DFT results

With HSE, we obtain for V_O + H near the Al$_2$O$_3$/GaN(0001) interface (1.1 Å into amorphous Al$_2$O$_3$ from interface 2 (N face, (000$\bar{1}$), of GaN)) (remark: one site in one model; the defect moves or rebonds away from this site; the passivant doesn't stay bonded at the defect; includes a wider rearrangement of the stack; its depth differs with its charge; not checked against measurements) an E$_b$ (>0 bound) vs. interstitial H at 5.1 Å in a-Al$_2$O$_3$, E$_F$ = E$_{CBM}$(GaN) of 0.08 eV.